formula; space group; theory; remark; result
MgZnO2; R-3m; PBEsol; without LO-TO splitting; ω_max(Γ) 535 cm⁻¹
TiSnPtS6; R3; HSE06+D3(BJ); -; computed minimum vertical band gap 1.575 eV